Calculated properties

We ran r²SCAN on orthorhombic Ag2InAlTe4 (1 0 1) (P2221) and found that its γ_surf is 0.3 J m⁻².
When NiAs-type magnesium selenide (11-24) (P63/mmc) is calculated with r²SCAN, the γ_surf is 0.6 J m⁻².